Computed values

Ni4GeSi3 (Cmc21) by MACE-MPA-0 (machine-learned potential) → enthalpy of formation -0.4 eV atom⁻¹
Mg6Si2N (Fm-3m) by r²SCAN+rVV10 (remark: doubtful: it includes the strain energy of another functional's geometry) → enthalpy of formation -0.3 eV atom⁻¹
orthorhombic WRu2Ir (#63) by rev-vdW-DF2 → enthalpy of formation -0.2 eV atom⁻¹
rhombohedral Au2Sn3 (#167) by r2SCAN → enthalpy of formation -0.1 eV atom⁻¹
trigonal Ru2CoNi3 (#156) by PBEsol → enthalpy of formation 0.1 eV atom⁻¹
orthorhombic CaMgCu (#57) by vdW-DF2 (remark: doubtful: it includes the strain energy of another functional's geometry) → enthalpy of formation -0.2 eV atom⁻¹
rhombohedral ordered Zr0.75Ti0.25Se2 (#166) by rVV10 → enthalpy of formation -1.2 eV atom⁻¹
hexagonal Sr3RhIn3Sn2 (#189) by r²SCAN+SOC (remark: doubtful: it includes the strain energy of another functional's geometry) → enthalpy of formation -0.6 eV atom⁻¹
orthorhombic Ti4VAl (#38) by PBEsol → enthalpy of formation -0.1 eV atom⁻¹
RuRh2Co2Al5 (Cm) by r²SCAN+rVV10 (remark: doubtful: it includes the strain energy of another functional's geometry) → enthalpy of formation -0.8 eV atom⁻¹
tetragonal KNaLaNbO5 (#129) by PBEsol → enthalpy of formation -2.7 eV atom⁻¹
trigonal BaNbRhO6 (#149) by PBEsol → enthalpy of formation -2.0 eV atom⁻¹
orthorhombic Ti3B3N (#63) by PET-MAD-S 1.6 (machine-learned potential) → enthalpy of formation -1.3 eV atom⁻¹
K2AuI2Br3 (P1) by r2SCAN → enthalpy of formation -1.1 eV atom⁻¹
orthorhombic Pd2Ge3 (#62) by optPBE-vdW (remark: doubtful: it includes the strain energy of another functional's geometry) → enthalpy of formation -0.3 eV atom⁻¹
Sr3Pd3Ga2Sn (Amm2) by r2SCAN → enthalpy of formation -0.7 eV atom⁻¹
monoclinic Y2In4O9 (#8) by PBEsol → enthalpy of formation -2.3 eV atom⁻¹
tetragonal NaAg4Cl5 (#139) by r2SCAN → enthalpy of formation -0.9 eV atom⁻¹
cubic Fr2TlRhF6 (#225) by r²SCAN+SOC → enthalpy of formation -2.4 eV atom⁻¹
monoclinic HfSbSe4 (#12) by r²SCAN-L (remark: doubtful: it includes the strain energy of another functional's geometry) → enthalpy of formation -0.8 eV atom⁻¹
tetragonal Sc4O5 (#87) by r2SCAN → enthalpy of formation -3.5 eV atom⁻¹
tetragonal Mn4Pd5Ag (#123) by PBEsol (remark: not the ground state) → enthalpy of formation -0.1 eV atom⁻¹
orthorhombic Cu2Te (#63), nanosheet, 1 monolayer by PET-MAD-S 1.6 (machine-learned potential) (remark: doubtful: it includes the strain energy of another functional's geometry) → enthalpy of formation 0.0 eV atom⁻¹
monoclinic In3Ga2PAs4 (#8) by r2SCAN → enthalpy of formation -0.4 eV atom⁻¹